Simulation summary

* TiMoSe4 [P-6m2]: rev-vdW-DF2 (remark: doubtful) average DOS within approximately ±0.2 eV of the Fermi level 0.223 states/eV per atom
* intermetallic YPtBi [F-43m], -2% uniaxial strain along [111]: GGA-PBE (remark: without LO-TO splitting) ω_max(Γ) 159 cm-1